Relaxed structures from a DFT study of the reaction O-H* + Zr(NEtMe)4 → O-Zr(NEtMe)3* + HNEtMe (first ligand exchange) on amorphous InGaZnO4 with 6.9 OH per nm²

They can include metastable forms, forms that only their symmetry keeps from distorting, and reference structures, such as a clean host or a free molecule. Many lattices were held, and may come from another functional. Learned potentials proposed many of the starting structures, and made any amorphous part.

A slab (12 C, 12 Ga, 46 H, 12 In, 4 N, 55 O, 12 Zn and 1 Zr atoms), relaxed in r2SCAN+rVV10 with the first 49 atoms held:
154
Lattice="10.829 0 0 0.3179 10.7511 0 0 0 30" pbc="T T F"
H 6.159 1.301 6.038
H 9.985 6.903 6
O 6.706 1.677 6.732
H 1.831 8.44 6.737
O 10.09 6.826 6.95
O 8.868 9.608 7.05
H 6.772 5.285 7.134
O 2.513 8.651 7.381
H 3.297 10.146 7.561
Zn 3.717 7.121 7.902
Zn 6.086 3.032 8.03
O 6.423 4.947 7.963
O 2.601 5.678 8.016
In 7.698 0.346 8.124
Zn 0.766 6.134 8.088
Ga 9.493 8.29 8.071
O 3.888 10.652 8.162
O 5.386 7.717 8.442
O 4.489 2.702 9.114
O 0.259 7.92 9.051
O 1.716 3.176 9.243
Zn 1.709 9.127 9.236
Ga 4.83 9.322 9.173
O 7.258 2.042 9.269
In 2.622 1.39 9.402
H 9.552 5.044 9.396
O 10.501 5.272 9.447
O 6.345 10.305 9.376
O 8.415 7.617 9.45
In 3.377 4.463 9.578
In 6.727 6.307 9.645
O 9.246 10.389 9.787
O 0.994 0.127 9.881
O 3.435 8.629 10.243
In 5.629 1.426 10.6
O 8.09 4.944 10.619
O 4.987 5.459 10.582
Ga 10.218 0.599 10.681
O 9.913 2.411 10.734
Zn 8.079 2.971 10.749
In 10.23 7.105 10.838
In 7.68 9.351 10.783
In 0.573 3.853 10.89
O 3.678 0.929 11.12
O 2.184 5.177 11.183
Zn 4.381 7.154 11.381
O 6.287 7.765 11.385
O 6.467 2.804 11.964
Zn 2.419 8.977 11.968
O 0.551 8.525 11.881
O 6.561 0.055 11.985
O 1.54 2.342 12.12
O 10.402 5.539 12.205
Zn 5.66 4.557 12.295
Ga 8.676 4.988 12.435
O 9.951 0.343 12.537
O 8.752 8.312 12.497
Ga 2.894 1.196 12.889
O 3.32 7.33 12.914
Ga 7.084 7.542 13.066
Ga 10.28 9.336 13.124
O 8.918 3.314 13.201
O 7.168 5.711 13.221
In 2.314 5.435 13.269
O 3.033 10.115 13.331
In 10.757 2.176 13.456
In 6.529 1.225 13.622
O 4.284 4.636 13.701
O 4.447 1.668 13.906
Zn 4.08 8.635 14.189
O 6 8.36 14.287
O 1.617 1.352 14.512
O 0.969 4.077 14.475
O 1.172 6.646 14.649
Ga 4.757 3.259 14.815
O 10.724 9.593 14.904
O 6.631 2.883 15.008
Ga 8.414 3.415 15.004
O 7.734 10.689 15.063
H 1.667 7.315 15.164
Zn 1.835 10.328 15.259
H 5.938 5.913 15.399
O 9.722 2.137 15.455
O 9.093 5.075 15.504
Zn 9.188 0.332 15.74
Ga 0.158 5.37 15.66
O 2.868 8.74 15.746
Ga 6.917 9.158 15.701
In 1.433 2.639 16.135
O 8.223 7.889 16.062
O 3.612 3.174 16.314
O 6.218 5.582 16.264
Zn 10.106 8.444 16.394
Ga 7.947 6.122 16.594
H 3.381 8.854 16.558
H 2.789 5.748 16.813
H 3.731 3.963 16.863
O 10.793 6.811 17.022
O 5.656 9.43 16.996
O 1.364 0.746 17.101
O 0.651 4.267 17.202
H 5.521 10.371 17.156
H 7.204 3.397 17.314
H 3.844 7.007 17.426
O 9.911 10.15 17.447
H 0.549 0.5 17.566
H 8.934 3.246 17.737
C 3.324 6.084 17.706
H 4.143 5.372 17.938
C 7.921 3.349 18.141
H 9.197 10.133 18.092
N 8.44 5.775 18.431
H 7.691 2.44 18.708
Zr 0.398 5.765 18.695
N 2.426 6.234 18.835
H 8.458 7.851 18.842
H 10.374 2.339 18.939
C 7.803 4.584 19.015
H 4.41 8.291 19.02
H 1.545 3.447 19.056
H 6.872 7.095 19.076
H 6.733 4.775 19.214
C 7.959 6.942 19.19
H 0.326 8.297 19.603
H 2.826 8.861 19.565
N 0.93 3.631 19.849
C 3.659 8.194 19.809
C 10.833 2.49 19.916
H 3.668 3.521 19.986
H 8.264 4.403 20.001
C 3.164 6.757 19.978
H 0.519 1.564 20.202
H 4.037 6.107 20.183
H 8.172 6.821 20.257
H 2.999 1.971 20.531
H 10.046 2.697 20.645
N 10.739 6.502 20.592
C 10.742 7.959 20.573
H 9.71 8.351 20.607
H 4.118 8.546 20.74
C 3.135 3.023 20.804
H 2.514 6.701 20.854
C 1.804 3.711 21.048
H 1.959 4.762 21.298
H 0.673 9.731 21.543
H 3.774 3.066 21.69
H 10.103 4.866 21.724
H 1.727 8.328 21.748
C 0.686 8.648 21.699
C 10.256 5.944 21.829
H 1.271 3.254 21.887
H 9.29 6.383 22.135
H 10.95 6.093 22.673
H 11.049 8.45 22.668

A slab (12 C, 12 Ga, 46 H, 12 In, 4 N, 55 O, 12 Zn and 1 Zr atoms), relaxed in r2SCAN+rVV10 with the first 49 atoms held:
154
Lattice="10.829 0 0 0.3179 10.7511 0 0 0 30" pbc="T T F"
H 6.159 1.301 6.038
H 9.985 6.903 6
O 6.706 1.677 6.732
H 1.831 8.44 6.737
O 10.09 6.826 6.95
O 8.868 9.608 7.05
H 6.772 5.285 7.134
O 2.513 8.651 7.381
H 3.297 10.146 7.561
Zn 3.717 7.121 7.902
Zn 6.086 3.032 8.03
O 6.423 4.947 7.963
O 2.601 5.678 8.016
In 7.698 0.346 8.124
Zn 0.766 6.134 8.088
Ga 9.493 8.29 8.071
O 3.888 10.652 8.162
O 5.386 7.717 8.442
O 4.489 2.702 9.114
O 0.259 7.92 9.051
O 1.716 3.176 9.243
Zn 1.709 9.127 9.236
Ga 4.83 9.322 9.173
O 7.258 2.042 9.269
In 2.622 1.39 9.402
H 9.552 5.044 9.396
O 10.501 5.272 9.447
O 6.345 10.305 9.376
O 8.415 7.617 9.45
In 3.377 4.463 9.578
In 6.727 6.307 9.645
O 9.246 10.389 9.787
O 0.994 0.127 9.881
O 3.435 8.629 10.243
In 5.629 1.426 10.6
O 8.09 4.944 10.619
O 4.987 5.459 10.582
Ga 10.218 0.599 10.681
O 9.913 2.411 10.734
Zn 8.079 2.971 10.749
In 10.23 7.105 10.838
In 7.68 9.351 10.783
In 0.573 3.853 10.89
O 3.678 0.929 11.12
O 2.184 5.177 11.183
Zn 4.381 7.154 11.381
O 6.287 7.765 11.385
O 6.467 2.804 11.964
Zn 2.419 8.977 11.968
O 0.552 8.522 11.884
O 6.563 0.057 11.984
O 1.54 2.337 12.114
O 10.399 5.537 12.204
Zn 5.665 4.562 12.293
Ga 8.675 4.983 12.438
O 9.957 0.342 12.54
O 8.755 8.313 12.497
Ga 2.891 1.196 12.889
O 3.32 7.331 12.911
Ga 7.089 7.541 13.065
Ga 10.285 9.334 13.131
O 8.912 3.311 13.212
O 7.171 5.711 13.225
In 2.316 5.429 13.266
O 3.026 10.116 13.335
In 10.761 2.182 13.458
In 6.541 1.239 13.616
O 4.288 4.639 13.695
O 4.45 1.662 13.904
Zn 4.088 8.633 14.177
O 6.006 8.361 14.286
O 1.624 1.36 14.517
O 0.953 4.078 14.451
O 1.206 6.64 14.66
Ga 4.748 3.255 14.802
O 10.747 9.576 14.91
O 6.624 2.895 15.018
Ga 8.412 3.411 15.019
O 7.749 10.701 15.046
H 1.692 7.325 15.157
Zn 1.857 10.319 15.258
O 9.727 2.138 15.467
O 9.079 5.062 15.536
H 5.935 5.971 15.478
Zn 9.207 0.324 15.734
Ga 0.171 5.364 15.66
Ga 6.927 9.176 15.689
O 2.926 8.741 15.771
O 8.237 7.912 16.045
In 1.4 2.627 16.152
O 3.601 3.243 16.303
O 6.227 5.652 16.343
Zn 10.134 8.422 16.417
H 3.508 8.912 16.527
Ga 7.981 6.16 16.603
H 3.73 4.071 16.784
H 2.766 6.269 16.928
O 10.741 6.741 17.016
O 5.658 9.463 16.976
O 1.387 0.707 17.073
H 5.553 10.405 17.147
O 0.645 4.269 17.182
H 7.056 3.567 17.343
O 9.89 10.14 17.428
H 0.61 0.466 17.599
H 4.302 5.836 17.733
C 3.282 6.219 17.889
H 8.705 3.258 17.956
H 9.177 10.135 18.074
C 7.675 3.49 18.242
H 3.37 7.239 18.269
H 2.336 4.499 18.401
N 8.421 5.871 18.495
H 1.365 8.344 18.474
H 10.544 2.433 18.575
H 7.296 2.643 18.822
N 2.491 5.409 18.835
Zr 10.873 5.639 18.776
H 6.961 7.382 18.947
H 8.65 7.946 18.89
C 7.604 4.768 19.058
H 6.554 5.093 19.126
C 8.002 7.116 19.184
H 4.636 3.767 19.261
C 1.048 8.508 19.512
H 0.363 9.373 19.48
C 10.602 2.542 19.66
H 2.792 9.724 19.875
H 0.632 1.943 20.012
H 3.213 3.015 20.003
N 10.754 3.938 20.018
N 0.318 7.329 19.96
H 9.695 2.08 20.08
C 3.934 3.835 20.099
H 7.95 4.579 20.083
C 3.215 5.174 20.107
H 3.925 5.994 20.248
H 8.077 6.997 20.271
H 2.96 8.053 20.446
C 2.264 8.891 20.351
H 2.505 5.219 20.936
H 4.497 3.683 21.024
C 10.573 7.515 21.275
H 9.985 8.448 21.325
H 1.98 9.208 21.358
C 0.148 4.08 21.452
H 9.892 6.695 21.531
H 0.51 5.094 21.665
H 0.964 3.4 21.762
H 8.962 4.536 22.125
H 0.499 7.564 22.077
H 9.351 2.811 22.161
C 9.756 3.811 22.331
H 10.02 3.89 23.39

A slab (12 C, 12 Ga, 46 H, 12 In, 4 N, 55 O, 12 Zn and 1 Zr atoms), relaxed in r2SCAN+rVV10 with the first 49 atoms held:
154
Lattice="10.829 0 0 0.3179 10.7511 0 0 0 30" pbc="T T F"
H 6.159 1.301 6.038
H 9.985 6.903 6
O 6.706 1.677 6.732
H 1.831 8.44 6.737
O 10.09 6.826 6.95
O 8.868 9.608 7.05
H 6.772 5.285 7.134
O 2.513 8.651 7.381
H 3.297 10.146 7.561
Zn 3.717 7.121 7.902
Zn 6.086 3.032 8.03
O 6.423 4.947 7.963
O 2.601 5.678 8.016
In 7.698 0.346 8.124
Zn 0.766 6.134 8.088
Ga 9.493 8.29 8.071
O 3.888 10.652 8.162
O 5.386 7.717 8.442
O 4.489 2.702 9.114
O 0.259 7.92 9.051
O 1.716 3.176 9.243
Zn 1.709 9.127 9.236
Ga 4.83 9.322 9.173
O 7.258 2.042 9.269
In 2.622 1.39 9.402
H 9.552 5.044 9.396
O 10.501 5.272 9.447
O 6.345 10.305 9.376
O 8.415 7.617 9.45
In 3.377 4.463 9.578
In 6.727 6.307 9.645
O 9.246 10.389 9.787
O 0.994 0.127 9.881
O 3.435 8.629 10.243
In 5.629 1.426 10.6
O 8.09 4.944 10.619
O 4.987 5.459 10.582
Ga 10.218 0.599 10.681
O 9.913 2.411 10.734
Zn 8.079 2.971 10.749
In 10.23 7.105 10.838
In 7.68 9.351 10.783
In 0.573 3.853 10.89
O 3.678 0.929 11.12
O 2.184 5.177 11.183
Zn 4.381 7.154 11.381
O 6.287 7.765 11.385
O 6.467 2.804 11.964
Zn 2.419 8.977 11.968
O 0.554 8.521 11.883
O 6.563 0.057 11.985
O 1.539 2.337 12.113
O 10.399 5.538 12.206
Zn 5.664 4.562 12.294
Ga 8.675 4.981 12.438
O 9.958 0.341 12.54
O 8.756 8.312 12.494
Ga 2.892 1.197 12.889
O 3.318 7.33 12.91
Ga 7.091 7.54 13.064
Ga 10.286 9.332 13.13
O 8.912 3.31 13.215
O 7.171 5.71 13.225
In 2.313 5.43 13.268
O 3.03 10.115 13.335
In 10.76 2.182 13.457
In 6.542 1.238 13.617
O 4.286 4.64 13.694
O 4.45 1.665 13.904
Zn 4.089 8.631 14.177
O 6.008 8.364 14.282
O 1.624 1.359 14.512
O 0.951 4.079 14.451
O 1.213 6.639 14.675
Ga 4.75 3.258 14.804
O 10.752 9.569 14.907
O 6.624 2.891 15.023
Ga 8.412 3.406 15.024
O 7.758 10.701 15.041
H 1.704 7.32 15.174
Zn 1.862 10.314 15.251
O 9.728 2.134 15.469
O 9.076 5.055 15.55
H 5.918 5.99 15.454
Zn 9.22 0.316 15.733
Ga 0.171 5.364 15.664
Ga 6.934 9.178 15.682
O 2.924 8.73 15.767
O 8.242 7.908 16.023
In 1.408 2.625 16.148
O 3.601 3.245 16.303
O 6.207 5.664 16.318
Zn 10.142 8.41 16.413
H 3.498 8.894 16.531
Ga 7.96 6.164 16.589
H 3.708 4.085 16.769
H 2.766 6.174 16.933
O 10.732 6.734 17.034
O 5.671 9.459 16.976
O 1.399 0.701 17.059
H 5.559 10.401 17.145
O 0.643 4.262 17.176
H 6.953 3.612 17.373
O 9.895 10.122 17.425
H 0.636 0.464 17.605
H 4.279 5.731 17.78
C 3.269 6.149 17.904
H 8.582 3.26 18.013
H 9.165 10.115 18.053
H 3.386 7.181 18.239
C 7.557 3.532 18.282
H 10.431 2.429 18.409
H 2.299 4.472 18.49
N 8.379 5.891 18.491
Zr 10.798 5.581 18.768
H 8.677 7.964 18.847
H 1.551 8.183 18.821
H 7.148 2.709 18.875
N 2.441 5.407 18.871
H 6.968 7.46 18.906
C 7.524 4.827 19.072
H 6.486 5.19 19.128
C 7.999 7.164 19.154
C 10.556 2.462 19.493
H 4.611 3.838 19.467
H 0.62 1.867 19.747
H 10.763 9.89 19.751
H 9.691 1.94 19.931
C 1.278 8.19 19.884
H 1.638 10.309 19.939
N 10.692 3.831 19.954
H 7.858 4.648 20.103
N 0.27 7.161 20.089
H 3.164 3.091 20.164
C 3.121 5.25 20.177
H 8.068 7.064 20.243
C 3.865 3.927 20.264
H 3.808 6.092 20.308
C 0.86 9.609 20.258
H 2.199 7.945 20.448
H 2.376 5.319 20.974
H 4.381 3.822 21.222
H 0.723 9.731 21.336
C 0.121 3.843 21.39
C 10.5 7.2 21.404
H 9.807 6.362 21.541
H 0.943 3.139 21.616
H 9.919 8.118 21.575
H 0.483 4.831 21.69
H 9.351 2.498 22.021
H 8.944 4.215 22.134
H 0.423 7.135 22.213
C 9.749 3.486 22.265
H 10.033 3.478 23.321

A slab (12 C, 12 Ga, 46 H, 12 In, 4 N, 55 O, 12 Zn and 1 Zr atoms), relaxed in r2SCAN+rVV10 with the first 49 atoms held:
154
Lattice="10.829 0 0 0.3179 10.7511 0 0 0 30" pbc="T T F"
H 6.159 1.301 6.038
H 9.985 6.903 6
O 6.706 1.677 6.732
H 1.831 8.44 6.737
O 10.09 6.826 6.95
O 8.868 9.608 7.05
H 6.772 5.285 7.134
O 2.513 8.651 7.381
H 3.297 10.146 7.561
Zn 3.717 7.121 7.902
Zn 6.086 3.032 8.03
O 6.423 4.947 7.963
O 2.601 5.678 8.016
In 7.698 0.346 8.124
Zn 0.766 6.134 8.088
Ga 9.493 8.29 8.071
O 3.888 10.652 8.162
O 5.386 7.717 8.442
O 4.489 2.702 9.114
O 0.259 7.92 9.051
O 1.716 3.176 9.243
Zn 1.709 9.127 9.236
Ga 4.83 9.322 9.173
O 7.258 2.042 9.269
In 2.622 1.39 9.402
H 9.552 5.044 9.396
O 10.501 5.272 9.447
O 6.345 10.305 9.376
O 8.415 7.617 9.45
In 3.377 4.463 9.578
In 6.727 6.307 9.645
O 9.246 10.389 9.787
O 0.994 0.127 9.881
O 3.435 8.629 10.243
In 5.629 1.426 10.6
O 8.09 4.944 10.619
O 4.987 5.459 10.582
Ga 10.218 0.599 10.681
O 9.913 2.411 10.734
Zn 8.079 2.971 10.749
In 10.23 7.105 10.838
In 7.68 9.351 10.783
In 0.573 3.853 10.89
O 3.678 0.929 11.12
O 2.184 5.177 11.183
Zn 4.381 7.154 11.381
O 6.287 7.765 11.385
O 6.467 2.804 11.964
Zn 2.419 8.977 11.968
O 0.554 8.515 11.888
O 6.564 0.056 11.987
O 1.541 2.335 12.109
O 10.4 5.541 12.208
Zn 5.66 4.558 12.289
Ga 8.678 4.98 12.438
O 9.965 0.339 12.543
O 8.756 8.312 12.495
Ga 2.895 1.205 12.889
O 3.308 7.326 12.905
Ga 7.092 7.54 13.06
Ga 10.287 9.332 13.131
O 8.912 3.298 13.196
O 7.172 5.711 13.22
In 2.306 5.429 13.274
O 3.026 10.123 13.33
In 10.768 2.182 13.461
In 6.526 1.23 13.625
O 4.286 4.645 13.691
O 4.448 1.687 13.903
Zn 4.084 8.632 14.159
O 6.002 8.363 14.27
O 0.943 4.077 14.436
O 1.628 1.368 14.519
O 1.23 6.63 14.728
Ga 4.763 3.28 14.814
O 10.737 9.552 14.915
O 6.628 2.88 15.038
Ga 8.413 3.385 15
O 7.739 10.691 15.06
H 1.731 7.307 15.223
Zn 1.857 10.319 15.25
H 5.859 6.001 15.35
O 9.716 2.118 15.466
O 9.067 5.047 15.498
Zn 9.205 0.301 15.74
Ga 0.16 5.351 15.669
Ga 6.899 9.173 15.69
O 2.934 8.74 15.752
O 8.199 7.901 16.059
In 1.422 2.624 16.167
O 6.143 5.663 16.211
O 3.615 3.21 16.31
Zn 10.102 8.394 16.418
Ga 7.905 6.129 16.512
H 3.54 8.924 16.487
H 3.832 3.897 16.952
O 5.606 9.454 16.954
O 1.404 0.689 17.059
O 10.639 6.706 17.076
H 5.512 10.393 17.145
O 0.656 4.267 17.161
O 9.943 10.116 17.428
H 0.614 0.447 17.565
H 2.213 5.625 17.692
H 2.157 7.935 17.917
H 8.102 3.549 18.07
H 6.548 4.373 18.05
H 9.291 10.125 18.134
H 10.061 2.482 18.229
H 3.812 7.374 18.232
N 8.244 5.619 18.38
C 7.514 4.329 18.572
N 2.254 5.978 18.649
C 2.777 7.351 18.597
Zr 10.65 5.537 18.791
H 4.119 4.989 18.87
H 6.512 6.769 18.906
H 8.045 7.658 18.902
C 7.583 6.699 19.151
H 0.361 8.584 19.19
C 10.3 2.408 19.294
H 0.319 1.709 19.397
H 2.679 4.075 19.378
C 3.15 5.064 19.392
H 2.739 7.805 19.587
H 9.435 1.938 19.792
N 10.623 3.71 19.836
H 6.835 2.921 20.042
C 7.27 3.925 20.016
H 7.682 6.551 20.229
C 10.763 8.389 20.178
H 9.796 8.932 20.205
N 10.51 6.964 20.307
H 6.566 4.598 20.512
H 8.204 3.909 20.581
C 3.397 5.522 20.819
H 4.084 6.37 20.856
H 1.096 10.025 20.984
H 1.343 2.997 21.063
C 0.417 3.599 21.148
H 2.462 5.824 21.299
C 0.835 8.997 21.253
H 3.837 4.71 21.402
H 1.761 8.425 21.361
H 0.736 4.595 21.476
H 9.499 5.636 21.589
C 9.939 6.637 21.601
H 9.134 7.344 21.865
H 10.091 1.953 21.994
C 10.384 2.975 22.245
H 0.343 9.021 22.228
H 9.472 3.553 22.419
H 10.673 6.664 22.423
H 0.115 2.938 23.184

A slab (12 C, 12 Ga, 46 H, 12 In, 4 N, 55 O, 12 Zn and 1 Zr atoms), relaxed in r2SCAN+rVV10 with the first 49 atoms held:
154
Lattice="10.829 0 0 0.3179 10.7511 0 0 0 30" pbc="T T F"
H 6.159 1.301 6.038
H 9.985 6.903 6
O 6.706 1.677 6.732
H 1.832 8.44 6.737
O 10.09 6.826 6.95
O 8.868 9.608 7.05
H 6.772 5.285 7.134
O 2.513 8.651 7.381
H 3.297 10.146 7.561
Zn 3.717 7.121 7.902
Zn 6.086 3.032 8.03
O 6.423 4.947 7.963
O 2.601 5.678 8.016
In 7.698 0.346 8.124
Zn 0.766 6.134 8.088
Ga 9.493 8.29 8.071
O 3.888 10.652 8.162
O 5.386 7.717 8.442
O 4.489 2.702 9.114
O 0.259 7.92 9.051
O 1.716 3.176 9.243
Zn 1.709 9.127 9.236
Ga 4.83 9.322 9.173
O 7.258 2.042 9.269
In 2.622 1.39 9.402
H 9.552 5.044 9.396
O 10.501 5.272 9.447
O 8.415 7.617 9.45
O 6.345 10.305 9.376
In 3.377 4.463 9.578
In 6.727 6.307 9.645
O 9.246 10.39 9.787
O 0.994 0.127 9.881
O 3.435 8.628 10.243
In 5.629 1.426 10.6
O 8.09 4.944 10.619
O 4.987 5.459 10.582
Ga 10.218 0.599 10.681
O 9.913 2.411 10.734
Zn 8.079 2.971 10.749
In 10.23 7.105 10.838
In 7.68 9.351 10.783
In 0.573 3.853 10.89
O 3.678 0.929 11.12
O 2.184 5.177 11.183
Zn 4.381 7.154 11.381
O 6.286 7.765 11.385
O 6.467 2.804 11.964
Zn 2.419 8.978 11.968
O 0.551 8.518 11.887
O 6.569 0.058 11.984
O 1.53 2.36 12.138
O 10.41 5.551 12.219
Zn 5.674 4.567 12.286
Ga 8.682 4.993 12.435
O 9.962 0.353 12.539
O 8.747 8.317 12.506
Ga 2.886 1.191 12.869
O 3.31 7.331 12.907
Ga 7.077 7.539 13.076
Ga 10.279 9.347 13.117
O 8.929 3.328 13.205
O 7.181 5.71 13.237
In 2.307 5.441 13.285
O 3.027 10.113 13.326
In 10.762 2.191 13.503
In 6.543 1.231 13.62
O 4.274 4.628 13.657
O 4.45 1.641 13.875
Zn 4.08 8.633 14.172
O 5.997 8.372 14.287
O 1.642 1.348 14.496
O 0.988 4.079 14.539
Ga 4.733 3.243 14.753
O 1.323 6.618 14.812
O 10.741 9.598 14.893
O 6.608 2.941 14.972
Ga 8.401 3.403 15.005
O 7.694 10.72 15.106
Zn 1.845 10.32 15.236
H 1.831 7.308 15.286
O 9.677 2.104 15.448
O 9.119 4.955 15.646
Ga 6.871 9.177 15.724
Zn 9.168 0.311 15.767
Ga 0.207 5.387 15.756
O 2.908 8.761 15.765
In 1.682 2.624 16.119
H 6.079 5.56 16.087
O 8.17 7.975 16.186
O 3.724 3.263 16.301
Zn 10.155 8.458 16.382
H 3.496 8.979 16.506
O 6.6 5.491 16.897
Ga 8.439 6.246 16.864
O 5.526 9.5 16.935
O 10.365 6.69 16.976
O 1.5 0.75 17.087
H 5.421 10.447 17.082
H 4.272 3.367 17.191
O 1.012 4.311 17.185
H 5.667 1.606 17.266
H 3.914 7.277 17.374
O 10.015 10.163 17.443
H 6.953 2.77 17.469
H 0.681 0.55 17.566
H 9.356 3.665 17.936
H 3.669 5.609 17.854
C 6.126 2.29 17.999
H 0.518 4.298 18.01
H 1.539 6.791 18.069
H 9.336 10.112 18.124
C 3.694 6.642 18.244
N 5.165 3.276 18.482
H 6.537 1.668 18.812
H 3.716 1.782 18.788
C 2.324 6.991 18.803
N 8.21 5.984 18.852
H 7.512 7.987 18.92
C 9.269 3.749 19.025
H 2.571 4.006 19.04
Zr 6.051 5.206 19.03
H 2.267 8.052 19.062
H 4.896 8.854 19.132
N 4.783 6.754 19.216
H 8.354 3.235 19.324
H 10.242 5.671 19.274
H 9.237 7.787 19.308
C 4.191 2.604 19.353
C 8.237 7.342 19.426
H 10.097 3.19 19.476
C 9.274 5.194 19.492
H 2.112 6.407 19.706
C 3.115 3.542 19.868
C 4.863 8.042 19.872
H 4.708 2.131 20.204
H 2.397 2.99 20.483
H 3.544 4.339 20.484
H 8.007 7.319 20.5
H 5.77 8.105 20.48
H 4.012 8.212 20.545
H 9.13 5.228 20.581
H 6.916 2.669 20.688
N 6.316 4.658 21.032
C 6.867 3.401 21.499
H 5.349 6.354 21.768
H 7.882 3.49 21.919
C 5.881 5.481 22.155
H 6.232 2.962 22.286
H 7.749 6.525 22.548
H 5.143 4.912 22.751
C 6.997 5.945 23.09
H 7.503 5.102 23.567
H 6.589 6.576 23.885

A slab (9 C, 12 Ga, 37 H, 12 In, 3 N, 55 O, 12 Zn and 1 Zr atoms), relaxed in r2SCAN+rVV10 with the first 49 atoms held:
141
Lattice="10.829 0 0 0.3179 10.7511 0 0 0 30" pbc="T T F"
H 6.159 1.301 6.038
H 9.985 6.903 6
O 6.706 1.677 6.732
H 1.831 8.44 6.737
O 10.09 6.826 6.95
O 8.868 9.608 7.05
H 6.772 5.285 7.134
O 2.513 8.651 7.381
H 3.297 10.146 7.561
Zn 3.717 7.121 7.902
Zn 6.086 3.032 8.03
O 6.423 4.947 7.963
O 2.601 5.678 8.016
In 7.698 0.346 8.124
Zn 0.766 6.134 8.088
Ga 9.493 8.29 8.071
O 3.888 10.652 8.162
O 5.386 7.717 8.442
O 4.489 2.702 9.114
O 0.259 7.92 9.051
O 1.716 3.176 9.243
Zn 1.709 9.127 9.236
Ga 4.83 9.322 9.173
O 7.258 2.042 9.269
In 2.622 1.39 9.402
H 9.552 5.044 9.396
O 10.501 5.272 9.447
O 6.345 10.305 9.376
O 8.415 7.617 9.45
In 3.377 4.463 9.578
In 6.727 6.307 9.645
O 9.246 10.389 9.787
O 0.994 0.127 9.881
O 3.435 8.629 10.243
In 5.629 1.426 10.6
O 8.09 4.944 10.619
O 4.987 5.459 10.582
Ga 10.218 0.599 10.681
O 9.913 2.411 10.734
Zn 8.079 2.971 10.749
In 10.23 7.105 10.838
In 7.68 9.351 10.783
In 0.573 3.853 10.89
O 3.678 0.929 11.12
O 2.184 5.177 11.183
Zn 4.381 7.154 11.381
O 6.287 7.765 11.385
O 6.467 2.804 11.964
Zn 2.419 8.977 11.968
O 0.564 8.511 11.884
O 6.576 0.066 11.981
O 1.533 2.312 12.089
O 10.394 5.536 12.213
Zn 5.662 4.573 12.306
Ga 8.669 4.975 12.442
O 9.952 0.349 12.532
O 8.763 8.319 12.454
Ga 2.897 1.195 12.874
O 3.312 7.324 12.917
Ga 7.108 7.548 13.092
Ga 10.277 9.339 13.099
O 8.902 3.289 13.208
O 7.168 5.713 13.226
In 2.3 5.44 13.266
O 3.034 10.109 13.345
In 10.773 2.177 13.455
In 6.559 1.266 13.6
O 4.252 4.606 13.678
O 4.465 1.637 13.878
Zn 4.102 8.622 14.173
O 6.016 8.476 14.254
O 0.965 4.059 14.408
O 1.663 1.39 14.504
O 1.193 6.636 14.746
Ga 4.711 3.225 14.781
O 10.815 9.641 14.847
O 6.595 2.942 15.037
Ga 8.395 3.357 15.014
O 7.471 0.047 15.061
H 1.742 7.313 15.209
Zn 1.89 10.337 15.203
O 9.755 2.143 15.476
O 9.098 4.98 15.514
O 8.457 7.91 15.467
Ga 0.181 5.288 15.63
Ga 7.105 9.179 15.591
O 2.823 8.655 15.699
Zn 9.264 0.333 15.771
In 1.461 2.615 16.171
O 3.623 3.124 16.303
Zn 10.315 8.429 16.259
Ga 8.485 6.394 16.537
H 3.15 8.599 16.604
H 3.297 6.109 16.734
H 3.753 3.857 16.919
O 1.382 0.674 17.022
O 10.343 6.668 17.025
O 0.826 4.346 17.14
O 6.358 9.04 17.25
O 9.929 10.029 17.391
H 4.865 5.829 17.536
H 0.654 0.429 17.609
O 7.077 6.182 17.615
H 6.007 9.863 17.604
C 3.793 5.972 17.703
H 6.69 7.066 17.742
H 9.2 9.938 18.015
H 3.389 5.071 18.188
H 3.945 8.075 18.17
C 3.526 7.153 18.62
Zr 0.733 5.756 18.739
N 2.115 7.306 18.906
H 2.129 9.427 18.988
H 0.544 2.63 19.084
H 9.582 7.98 19.142
H 2.234 2.263 19.463
H 4.103 7.026 19.557
C 1.85 8.552 19.601
H 8.47 3.783 19.68
H 8.136 7.146 19.714
C 1.352 2.834 19.796
H 0.789 8.648 19.849
N 1.584 4.258 19.902
C 9.197 7.328 19.936
N 9.975 6.105 20.015
H 4.358 4.438 20.192
H 7.41 5.084 20.217
C 8.212 4.415 20.537
H 2.417 8.622 20.545
H 1.041 2.405 20.764
H 9.255 7.897 20.878
C 9.442 5.185 21.012
H 3.826 2.988 21.056
C 3.805 4.081 21.066
C 2.374 4.616 21.072
H 2.402 5.711 21.149
H 7.824 3.771 21.333
H 10.231 4.476 21.282
H 9.19 5.747 21.928
H 1.866 4.257 21.986
H 4.34 4.413 21.961
